DFT results

Compound	System	Theory	Remark	Greatest force pulling the SiBr3 back [eV/Å]	Rise of the SiBr3 at the greatest force [Å]	Angle of its flight from the normal (as the SiBr3 comes clear) [degrees]	Kinetic energy of its lateral motion (as the SiBr3 comes clear) [eV]	Kinetic energy of its rotation and vibration (as the SiBr3 comes clear) [eV]	Kinetic energy of the slab (as the SiBr3 comes clear) [eV]
pristine Si(100) in the p(2×2) buckled-dimer reconstruction after an uptake of 8.5 Br atoms nm⁻²	recoil ejection of SiBr3 from the surface, one run with SiBr3 recoiling as a unit at an initial 2.623 eV along the outward normal, bound to the surface by 1 Si–Si bond, its Si starting 1.48 Å below the uppermost atom, 1.18 nm² supercell at 0 K	r2SCAN molecular dynamics	may be off, as the trajectory didn't conserve energy well	1.86	1.26	19	0.01	0.02	0.42